formula & case & method & remark & transition level above valence band of 4H-SiC (+1/0) [eV] \\
\hline
Si in place of C close to the boundary between the SiO$_2$ film and the 4H-SiC(1$\bar{1}$00) substrate & interface 2, depth 0.2 Å into a-SiO$_2$, CN(O) = 1, CN(Si) = 3 & TASK & one site in one model; its depth differs with its charge; the same calculation in HSE06 missed its lab check & 0.37 \\